Simulation summary

Crystal  Case  Theory  Remark  Result
Si-rich a-SiN:H with 13 at.% H (Si52N56H16 model)  reaction Si-Si + HCl → Si-Cl + H-Si of one molecule with one Si-Si bond, at one 2.41 Å bond picked as typical, with the attacked Si bonded to 1 H, 2 N and 1 Si, and the leaving Si to 3 N and 1 Si at angles of 107°, 110° and 111° to the bond  r²SCAN on r²SCAN+rVV10 geometries  the same calculation in r2SCAN+rVV10 missed its lab check on reaction energies; the glass is a bond-switching model  reaction energy relative to the gas-phase molecule and the pristine glass (negative = exothermic) 0.58 eV
zinc blende GaN co-doped with 25% Ca and 25% Sn on the cation sites  stress-free, one quasi-random Ga24Ca12Sn12N48 cell  r²SCAN  not checked against measurements  relative energy with respect to the wurtzite phase 56.4 meV per formula unit
CH adsorbed on Al/Co-terminated CoAl(110) precovered with 14.3 Al per nm²  0.91 nm² cell  optB88-vdW//rev-vdW-DF2  the same calculation in rev-vdW-DF2 missed its lab check on clean surfaces; the surface itself rearranges  formation energy referenced to gas-phase CH4 and H2 0.69 eV; adsorption energy difference from the bare surface (positive if weaker) -0.24 eV
free-standing slab model of the anatase (I41/amd) TiO2 (101) surface containing 6 cation layers  2×1 cell, bare, doped with 2 Gd for Ti and 1 O vacancy per 39 Å² cell, dopants in the middle layers  one-shot HSE06 on r²SCAN+rVV10 orbitals and geometries  not checked against measurements; the k-mesh can miss a band edge; 4f levels left out  ionisation potential referenced to the higher of the two faces' vacuum levels 8.40 eV; ionization energy (IE) on the side with the lower vacuum energy 8.14 eV
gallium(III) arsenide  nearest-neighbor N_As–S_As pair, charge 0, spin 1/2, about Cs symmetry, nucleus: Ga with 4 As at 2.45 to 2.47 Å, 4.36 Å from the atom with the most spin, mean of 2 alike  r²SCAN on HSE06 geometries  this charge is never the stable one; probably depends on the cell's size; the isotropic part lacks core polarization; in a test radical the isotropic part was over 25% off the all-electron value  isotropic hf interaction constant a of ⁶⁹Ga 86.1 MHz; ⁶⁹Ga anisotropic hyperfine parameter b (A∥ = a + 2b) 2.70 MHz
cubic diamond (carbon)  nearest-neighbor v_C–v_C pair, net spin 0 μB at charge +2 and 1 μB at charge +1  r²SCAN  one charge would lose its carrier to a band; such barriers missed their lab check, and real ones can be far lower  classical hole-capture energy barrier from the crossing of the configuration-coordinate curves, initial charge +1 0.17 eV; Marcus-theory energy barrier to hole capture, initial charge +1 0.17 eV
CH3O* on Rh(211) at an acac precoverage of 1.7 nm⁻²  1.78 nm² cell, acac: acetylacetonate  optB88-vdW//rev-vdW-DF2  the same calculation in rev-vdW-DF2 missed its lab check on clean surfaces; the clean surface's cell may differ in width  adsorption energy difference from the bare surface (positive if weaker) -0.02 eV
rhombohedral perovskite LAO  interstitial Mn diffusion, path: the lowest for long-range travel, charge +2  r²SCAN  rough, as the host's stress is far from linear; a rival form or path lies close; the supercell may bias an open shell's anisotropy; not checked against measurements  migration barrier at a hydrostatic volumetric strain of -1.5% 2.647 eV; migration barrier at a hydrostatic volumetric strain of +1.5% 2.529 eV; hopping barrier for (001) biaxial strain of +2% 2.270 eV; lowest migration barrier over all orientations with uniaxial stress along [100] giving +1% strain 2.420 eV
intermediate along the protonolysis pathway PtF6(g) + HBr(g) → PtBrF5(g) + HF(g)  triplet, whose only reacting bonds are the old Pt-F and the new H-F  PW6B95-D3(BJ)//ωB97X-D3(BJ)  not checked against measurements; strong spin-orbit coupling is left out  H(298 K) − ΣH(free reactants, 298 K) -133.7 kJ mol⁻¹
(2×1)-reconstructed Ge(100) surface with each dimer atom capped by a single H  etch step (*Ge)2GeF2 + HF(g) + HF(g) → (*Ge)GeF3 + *GeH + HF(g) (HF breaking the Ge-Ge back bond, with a second HF as the proton's relay; once the site has reacted with 1 HF), 1.28 nm² cell  HSE06-D3(BJ)//r²SCAN+rVV10  its k-points omit Γ, so the gap may be too wide  lowest unoccupied energy level of the slab relative to vacuum after the reaction step and removal of any gaseous product -3.82 eV
gas-phase ligand exchange between NbHCl4 and BH3 to form NbH2Cl3 and BH2Cl  -  collision-limit rate theory on PBE0-D3(BJ)//ωB97X-D3(BJ)  not checked against measurements; no saddle was found, and the real rate may be far lower  log10 of the upper-bound bimolecular rate constant in cm³/(molecule·s) at 100 °C (high-pressure limit) -12.2; log10 of the upper-bound bimolecular rate constant in cm³/(molecule·s) at 200 °C (high-pressure limit) -11.2; log10 of the upper-bound bimolecular rate constant in cm³/(molecule·s) at 300 °C (high-pressure limit) -10.6; log10 of the upper-bound bimolecular rate constant in cm³/(molecule·s) at 400 °C (high-pressure limit) -10.2
(CH3)3CNH2 adsorbed on Mo(110) precovered with 1.1 PhMe per nm²  1.75 nm² cell  rev-vdW-DF2  -  net adsorbate charge (Bader partitioning of the electron density) -0.02 e; adsorption-induced work function change -0.45 eV; largest harmonic frequency of the adsorbed species 3320 cm⁻¹